rutile TiO₂ with 1 Ti replaced by Zr in a supercell of 8 formula units, (101) film coherently strained to RuO₂, space group P1̄; r2SCAN+rVV10 (remark: not checked against measurements; for one orientation of the dopants); average bond length at the Ti sites 1.943 Å; d_min of Ti bonds 1.886 Å; effective CN of Ti atoms 5.9; Δr_max(Ti) from the ideal site 0.11 Å; average bond length at the Zr sites 2.056 Å; d_min of Zr bonds 2.029 Å